Calculated properties

* Ta2WN3 in P-62c: DFT (r2SCAN) (remark: without LO-TO splitting) ω_max(Γ) 684 cm^-1
* scandium sodium telluride (ScNaTe2) in P-421m, No. 113: DFT (LDA) (remark: doubtful) me* 0.53 m₀
* Al2BP3 in P3m1, No. 156, under biaxial strain of -0.5% in the (0001) plane: hybrid DFT (HSE06) calculated smallest valence-to-conduction band gap at the same k-point 2.171 eV
* Ga4Te3SSe2 in Cm, No. 8: DFT (r2SCAN) me* 0.38 m₀
* SnGe2Si3N8 in R-3m: GLLB-SC me* 0.28 m₀
* sodium lithium thallium bromide (Na2LiTl2Br5) in C2/m, No. 12: DFT (PBEsol) (remark: doubtful: the cell and its end members may not have kept one structure) mixing enthalpy with respect to C2/m Na3Tl2Br5 and C2/m Li3Tl2Br5 17.99 meV/atom
* yttrium rhodium gallium silicide (Y3RhGa3Si2) in P-62m, No. 189: DFT (r2SCAN) density of electronic states g(E) within roughly 0.2 eV on either side of the Fermi level 0.240 states/eV per atom
* NbWSe3Te in P3m1, No. 156: r²SCAN+D3(BJ)-ATM average volume per atom 23 Å3/atom
* strontium palladium hydride (SrPdH6) in R-3m, No. 166, uniaxial [0001] strain of -1.5%: TPSS calculated smallest valence-to-conduction band gap at the same k-point 2.804 eV
* Cs2Cd2SSe2 in C2/m, No. 12, under biaxial strain of +1% in the (100) plane: DFT (r2SCAN) calculated bandgap 1.8 eV
* In4NPAs2 in I-4, No. 82: DFT (PBEsol) stiffness matrix element C44 40.67 GPa, Voigt-Reuss-Hill Poisson ratio ν_VRH 0.314, Vickers hardness HV from an empirical formula 4.630 GPa, polycrystalline P-wave velocity 4.436 km s⁻¹, polycrystalline shear wave velocity 2.312 km s⁻¹, elastic-constant Debye temperature TD 268.2 K
* Ge7Si3C4 in R3m, No. 160: DFT (PBEsol) heat of formation 0.5 eV/atom
* Ba4BiAs3O10 in P1: DFT (r2SCAN) frequency of the lowest Γ-point optical mode (negative values denote imaginary frequencies) 41.47 cm^-1, ε∞ (isotropic average) 4.069, directionally averaged long-wavelength refractive index 2.017
* Zn2STe in P3m1, No. 156: DFT (PBEsol) (remark: doubtful: the gap is so narrow that the bands may be inverted) harmonic mean of the directional hole effective masses 0.217 m₀
* Cl in P21/c, No. 14: optB88-vdW frequency of the lowest Γ-point optical mode (negative values denote imaginary frequencies) 57.99 cm^-1
* zinc lead arsenide (ZnPbAs2) in I-42d, No. 122: DFT (PBEsol) average volume per atom 26 Å3/atom
* barium magnesium arsenide (Ba2MgAs2) in Cmc21, No. 36: DFT (PBEsol) harmonic mean of the directional hole effective masses 0.378 m₀, G_VRH 22.42 GPa, isotropic Young's modulus in the Voigt–Reuss–Hill (VRH) scheme 56.14 GPa, Voigt-Reuss-Hill Poisson ratio ν_VRH 0.252, polycrystalline P-wave velocity 3.783 km s⁻¹
* In4GaAs4Sb in I-4m2, No. 119: DFT (PBEsol) heat of formation -0.2 eV/atom
* SrAgSeCl in P4/nmm, No. 129: DFT (PBEsol) harmonic mean of the directional hole effective masses 0.600 m₀, G_VRH 19.98 GPa, isotropic Young's modulus in the Voigt–Reuss–Hill (VRH) scheme 52.24 GPa, stiffness matrix element C11 80.01 GPa, stiffness matrix element C12 28.25 GPa
* α-NaCoO2: DFT (PBEsol) average volume per atom 9 Å3/atom
* ZrTi5Zn2In4 in I4mm: r²SCAN+SOC heat of formation -0.3 eV/atom
* Sc2Co3Ga intermetallic in R-3m, No. 166, external pressure of 10 GPa: DFT (r2SCAN) (remark: without LO-TO splitting) ω_max(Γ) 383 cm^-1
* MgCu2Al3 intermetallic in P4/mmm, No. 123: MACE-MPA-0 (machine-learned potential) (remark: doubtful: it relaxed to a cell whose proportions differ from the given one's by over 8%; without LO-TO splitting) ω_max(Γ) 258 cm^-1
* In4AlNSb4 in R3m, No. 160: PET-MAD-S 1.6 (machine-learned potential) heat of formation 0.1 eV/atom
* AuAgCl6 in P312: DFT (r2SCAN) (remark: without LO-TO splitting) ω_max(Γ) 304 cm^-1
* SrMgO4 in C2: r²SCAN+D3(BJ)-ATM average volume per atom 12 Å3/atom
* titanium tantalum nitride (Ti2TaN3) in I4/mmm, No. 139: LAK (remark: doubtful: it includes the strain energy of another functional's geometry) heat of formation -1.5 eV/atom
* GeS2 in I-42d, No. 122, uniaxial [110] strain of -2.4%: DFT (r2SCAN) frequency of the lowest Γ-point optical mode (negative values denote imaginary frequencies) 101.8 cm^-1
* strontium bismuth oxide (Sr2Bi2O7) in Imma, No. 74, under biaxial strain of +1% in the (010) plane: hybrid DFT (HSE06) maximum distance from Sr to its first-shell neighbors 2.937 angstrom, ε⊥ (normal to the (010) plane) -0.857 %
* Ge4P5N3 in R3, No. 146: DFT (r2SCAN) density of electronic states g(E) within roughly 0.4 eV on either side of the Fermi level 0.169 states/eV per atom
* strontium copper germanide (SrCuGe) in P63/mmc, No. 194: hybrid DFT (HSE06) (remark: without LO-TO splitting) ω_max(Γ) 213 cm^-1
* barium strontium silver antimonide (BaSrAg2Sb2) in P-3m1, No. 164: PET-OMAD-S (machine-learned potential) heat of formation -0.8 eV/atom